Calculations on zinc indium tin phosphide (ZnIn2SnP4) (space group I-42m) with r2SCAN yield a cell volume per atom of 24.2 Å³/atom.